1. BaAl(BO₃)F₂ (space group P6̄2c, #190): G0W0@r²SCAN calculated difference between the direct and fundamental G0W0 band gaps without excitonic effects 0.07 eV
2. CaSnF₆ (space group R3̄, #148): G0W0@r²SCAN calculated difference between the direct and fundamental G0W0 band gaps without excitonic effects 0.03 eV
3. Ir3Si5 (space group P21/c): G0W0@r²SCAN calculated difference between the direct and fundamental G0W0 band gaps without excitonic effects 0.02 eV
4. Mg₄ZnO₅ (space group I4/m, #87): G0W0@r²SCAN calculated difference between the direct and fundamental G0W0 band gaps without excitonic effects 0.66 eV
5. ilmenite NaBiO₃: G0W0@r²SCAN calculated difference between the direct and fundamental G0W0 band gaps without excitonic effects 0.14 eV
6. HfSiO4 (space group I41/amd): G0W0@r²SCAN calculated difference between the direct and fundamental G0W0 band gaps without excitonic effects 0.37 eV
7. clinopyroxene CaMgSi₂O₆: G0W0@r²SCAN calculated difference between the direct and fundamental G0W0 band gaps without excitonic effects 0.00 eV
8. Ca₂NbO₄Cl (space group Pbcm, #57): G0W0@r²SCAN calculated difference between the direct and fundamental G0W0 band gaps without excitonic effects 0.08 eV